First-principles data

## Sc2Pd2Si [C2/c]
r2SCAN meta-GGA results
quadrupole coupling size (Pd): 198 MHz
highest NQR line (Pd): 56.5 MHz
field gradient Vzz (Si): 1.19 ×10²¹ V/m²
field gradient's asymmetry (Si): 0.61